DFT results

- N_O+H near the a-SiO$_{2}$/a-InGaZnO$_{4}$ interface (model 2), within non-crystalline InGaZnO$_{4}$, 1.5 Å from interface no. 1: HSE06 (remark: one site in one model; a metastable level; the glass itself may hold the carrier; the passivant doesn't stay bonded at the defect; includes a wider rearrangement of the stack; an unsure charge correction; its depth differs with its charge; this method missed its lab check) +3/+2 trap level above the valence band edge of amorphous InGaZnO$_{4}$ 1.98 eV, +2/+1 trap level above the valence band edge of amorphous InGaZnO$_{4}$ 1.95 eV